| compound | symmetry | method | calculated min. direct gap [eV] | D_calc [g/cm³] | ΔE vs. competing phases [meV per atom] | lab value |
|---|---|---|---|---|---|---|
| In2Se3 | No. 164 | HSE06+D3 | 1.17 | 6.28 | 9 | In2Se3 (phase not stated): smallest direct gap = 1.42 eV (direct), density = 5.67 g/cm³ (300 K) |